* SiGe (Cm), neutral Si-on-Ge antisite (site 3 of 5), 30-atom cell: PBEsol mean outward NN displacement Δr around the defect -0.039 Å, largest host-atom relaxation distance 0.041 Å
* YInScAlN4 (Cm), (010) surface, 8.8 Å film: GLLB-SC calculated band gap 3.0 eV
* ordered In₀.₇₅Ga₀.₂₅Se (P3m1), neutral interstitial O atom (Oᵢ), cell size N_atoms = 32: HSE06@PBE calculated largest spacing between adjacent energy levels near the Fermi level 1.154 eV, calculated energy gap between occupied and unoccupied states 1.154 eV
* Pb2ClI3 (P3m1): HSE06@PBE calculated largest spacing between adjacent energy levels near the Fermi level 2.759 eV, calculated energy gap between occupied and unoccupied states 2.759 eV
* ordered PbS₀.₈Se₀.₂ (R3̄m): PBEsol mean atomic volume 26 Å^3/atom
* B2 Fe1 Ni1 (Amm2), (010) surface plane, 7.1 Å thick layer: PBEsol average nearest-neighbor distance ⟨dNN⟩ 1.924 Å, distance between the top and bottom atomic planes of the slab 5.669 Å, minimum nearest-neighbour distance 1.754 Å
* chalcopyrite magnesium silicon arsenide, (110) surface plane, 4.2 Å thick layer: PBEsol+D3(BJ) E_vac − E_CBM 4.3 eV
* Co1 Cr1, (110) slab, thickness ≈ 9 Å, indexed as {100} in the underlying cubic cell, W substituted for the outermost Cr: PBEsol average nearest-neighbor distance ⟨dNN⟩ 2.443 Å, thickness between the outermost atoms 7.210 Å, nearest-neighbor distance between a substituted site and the rest of the film 2.462 Å